Computed values

According to PBE, ZnHgTe₂ in P-4m2, tetragonal (-3% uniaxial strain along [001]) has an a of 4.566 Å, a c of 6.239 Å, a ρ of 6.652 g/cm3, an average nearest-neighbor distance of 2.728 Å, a minimum distance from Te to its nearest neighbors of 2.689 Å and a distance from tellurium to the furthest atom in its first coordination sphere of 2.847 Å.
At the PBEsol level, ZnCdMgO₃ in P3m1, trigonal shows an a of 3.099 Å, a c of 7.704 Å, a ρ of 6.481 g/cm3, an average nearest-neighbor distance of 2.166 Å, a minimum distance from Mg to its nearest neighbors of 2.123 Å and a distance from magnesium to the furthest atom in its first coordination sphere of 2.137 Å.
According to PBE+U, Co₂Pb₃Si₄O₁₄ in C2, monoclinic has an a of 14.68 Å, a lattice constant b of 8.698 Å, a c of 4.664 Å and a conventional unit cell angle β of 90.50 degrees.
According to LDA, VWN2 in Pmm2 has an a of 2.727 Å, a lattice constant b of 2.782 Å, a c of 4.789 Å, a ρ of 12.01 g/cm3 and an average nearest-neighbor distance of 2.091 Å.
According to PBE, Ge₃SiO₈ in P2, monoclinic (+1.5% uniaxial strain along [100]) has an a of 4.374 Å, a lattice constant b of 5.310 Å, a c of 4.743 Å, a ρ of 5.638 g/cm3, an average nearest-neighbor distance of 1.844 Å and a minimum distance from Si to its nearest neighbors of 1.800 Å.
According to PBE+U, Co₂Rh₃LiO₈ in R3m, rhombohedral has an a of 6.036 Å and a c of 14.41 Å.
At the r²SCAN level, WTiGe in P-62m, hexagonal shows an a of 7.028 Å, a c of 3.306 Å, a ρ of 10.72 g/cm3, an average nearest-neighbor distance of 2.592 Å, a minimum distance from W to its nearest neighbors of 2.495 Å and a distance from tungsten to the furthest atom in its first coordination sphere of 2.612 Å.
According to PBEsol, wurtzite CdSe in P63mc has an a of 4.295 Å, a c of 7.013 Å, a ρ of 5.672 g/cm3 and an average nearest-neighbor distance of 2.629 Å. As measured, it has a = 6.05 Å and a density of 5.74 g/cm³ (300 K).
According to r²SCAN, Hf₂Y₂O₅Se₂ in I4/mmm, tetragonal (at 4 GPa) has an a of 3.903 Å, a c of 24.02 Å, a ρ of 7.015 g/cm3, an average nearest-neighbor distance of 2.244 Å and a ⟨dNN⟩ (Hf site, 5-fold coordination) of 2.010 Å.
According to PBEsol, lanthanum cobalt oxide in Imma, orthorhombic (-1.5% biaxial strain in the (010) plane) has an a of 5.257 Å, a lattice constant b of 7.700 Å, a c of 5.354 Å, a ρ of 7.534 g/cm3, an average nearest-neighbor distance of 2.004 Å and a minimum distance from Co to its nearest neighbors of 1.894 Å. As measured, unstrained LaCoO3 (perovskite, R-3c) has a density of 7.3 g/cm³ (from unit-cell volume).
According to PBE, HgNiCa in Pnma, orthorhombic has an a of 7.227 Å, a lattice constant b of 4.239 Å and a c of 8.216 Å.
At the PBE level, MoW₃O₁₂ in P4, tetragonal (-3% uniaxial strain along [001]) shows an a of 5.338 Å, a c of 7.808 Å, a ρ of 6.265 g/cm3, an average nearest-neighbor distance of 1.838 Å, a minimum distance from Mo to its nearest neighbors of 1.741 Å and a distance from molybdenum to the furthest atom in its first coordination sphere of 1.908 Å.
According to r²SCAN, HfZrTi2Mo2N6 in Pm (-2% biaxial strain in the (001) plane) has an a of 5.309 Å, a lattice constant b of 3.007 Å, a c of 7.779 Å, a ρ of 8.579 g/cm3, an average nearest-neighbor distance of 2.104 Å and a minimum distance from Zr to its nearest neighbors of 2.182 Å.
At the PBE level, NbTaTi₂Si₂Ge₂ in Pmm2, orthorhombic (-1% biaxial strain in the (010) plane) shows an a of 3.583 Å, a lattice constant b of 4.685 Å, a c of 7.500 Å, a ρ of 7.530 g/cm3, an average nearest-neighbor distance of 2.556 Å and a minimum distance from Ti to its nearest neighbors of 2.518 Å.
According to PBE, SnMn₃N in R-3m, rhombohedral has an a of 5.563 Å, a c of 7.081 Å, a ρ of 7.809 g/cm3, an average nearest-neighbor distance of 2.151 Å, a minimum distance from N to its nearest neighbors of 1.993 Å and a distance from nitrogen to the furthest atom in its first coordination sphere of 1.993 Å.
According to PBE, In₂TeS in R-3m, rhombohedral (at 0.5 GPa) has an a of 4.236 Å, a c of 20.57 Å, a ρ of 6.067 g/cm3, an average nearest-neighbor distance of 2.939 Å, a minimum distance from Te to its nearest neighbors of 3.093 Å and a distance from tellurium to the furthest atom in its first coordination sphere of 3.093 Å.
At the PBEsol level, HgCdS₂ in P3m1, trigonal (+1% uniaxial strain along [0001]) shows an a of 4.137 Å, a c of 6.818 Å, a ρ of 6.198 g/cm3, an average nearest-neighbor distance of 2.538 Å, a minimum distance from Hg to its nearest neighbors of 2.547 Å and a distance from mercury to the furthest atom in its first coordination sphere of 2.554 Å.
According to PBE+U, Tl₂Mn₂O₅ in Cmc2₁, orthorhombic has an a of 3.234 Å, a lattice constant b of 10.95 Å and a c of 13.50 Å.
According to PBEsol, SnGeSi₆ in Pm, monoclinic has an a of 6.849 Å, a lattice constant b of 3.959 Å, a c of 6.862 Å, a ρ of 3.406 g/cm3, an average nearest-neighbor distance of 2.383 Å and a conventional unit cell angle β of 109.5 degrees.
According to PBE, GaInAsSb in P222₁, orthorhombic has an a of 6.192 Å, a lattice constant b of 6.229 Å, a c of 6.183 Å, a ρ of 5.309 g/cm3 and an average nearest-neighbor distance of 2.625 Å.
At the PBEsol level, ZrMoN2 in P-6m2 (-1% biaxial strain in the (0001) plane) shows an a of 2.949 Å, a c of 5.640 Å, a ρ of 8.413 g/cm3, an average nearest-neighbor distance of 2.170 Å, a minimum distance from Zr to its nearest neighbors of 2.299 Å and a distance from zirconium to the furthest atom in its first coordination sphere of 2.299 Å.
At the PBEsol level, Co₂CuTa in P4/mmm, tetragonal shows an a of 3.784 Å, a c of 3.332 Å, a ρ of 12.61 g/cm3 and an average nearest-neighbor distance of 2.521 Å.
According to PBE, HfZr in P-6m2 has an a of 3.215 Å, a c of 5.121 Å, a ρ of 9.769 g/cm3 and an average nearest-neighbor distance of 3.163 Å.
According to PBE+U, Hf₂FeLiF₁₁ in C2/m, monoclinic has an a of 8.897 Å, a lattice constant b of 6.731 Å, a c of 7.838 Å and a conventional unit cell angle β of 116.6 degrees.
At the PBEsol level, WCuKN₂ in P-4m2, tetragonal shows an a of 3.664 Å, a c of 6.151 Å, a ρ of 6.324 g/cm3 and an average nearest-neighbor distance of 2.195 Å.
At the PBEsol level, Ge₄TeSe₃ in R3m, rhombohedral (at 2 GPa) shows an a of 7.893 Å, a c of 9.836 Å, a ρ of 6.149 g/cm3, an average nearest-neighbor distance of 2.676 Å, a minimum distance from Ge to its nearest neighbors of 2.662 Å and a distance from germanium to the furthest atom in its first coordination sphere of 2.960 Å.
According to PBE, pyrite-type gold diantimonide has an a of 6.781 Å, a ρ of 9.385 g/cm3 and an average nearest-neighbor distance of 2.813 Å. In experiments on AuSb2 (Pa-3), a = 6.66 Å (cP12) and the density is 9.98 g/cm³ (aurostibite, synthetic).
According to PBE, VTiO₄ in I-4m2, tetragonal (-3.6% uniaxial strain along [001]) has an a of 3.808 Å, a c of 9.232 Å, a ρ of 4.040 g/cm3, an average nearest-neighbor distance of 1.931 Å, a minimum distance from Ti to its nearest neighbors of 1.941 Å and a distance from titanium to the furthest atom in its first coordination sphere of 2.000 Å.
According to PBEsol, InGaO₃ in C2/m, monoclinic (at 8 GPa) has an a of 11.00 Å, a lattice constant b of 3.099 Å, a c of 6.620 Å, a ρ of 7.012 g/cm3, an average nearest-neighbor distance of 1.950 Å and a minimum distance from In to its nearest neighbors of 2.043 Å.
According to PBE+D3(BJ), titanium(IV) sulfide in P-3m1, trigonal (+1.5% uniaxial strain along [11-20]) has an a of 3.362 Å, a c of 5.499 Å, a ρ of 3.425 g/cm3, an average nearest-neighbor distance of 2.405 Å, a minimum distance from S to its nearest neighbors of 2.405 Å and a distance from sulfur to the furthest atom in its first coordination sphere of 2.417 Å. Measurements on unstrained TiS2 (1T, P-3m1) find a = 3.4, c = 5.7 Å. Measurements on unstrained TiS2 (P-3m1) find a density of 3.21 g/cm³ (polycrystal).
According to PBEsol, PtCo₂Fe₃ in P-3m1, trigonal has an a of 4.044 Å, a c of 5.036 Å, a ρ of 11.19 g/cm3, an average nearest-neighbor distance of 2.435 Å, a minimum distance from Co to its nearest neighbors of 2.396 Å and a distance from cobalt to the furthest atom in its first coordination sphere of 2.978 Å.
At the PBEsol level, Al₂In₂N₃As in Cm, monoclinic (-1.2% uniaxial strain along [010]) shows an a of 11.30 Å, a lattice constant b of 3.478 Å, a c of 6.254 Å, a ρ of 5.464 g/cm3, an average nearest-neighbor distance of 2.026 Å and a minimum distance from Al to its nearest neighbors of 1.872 Å.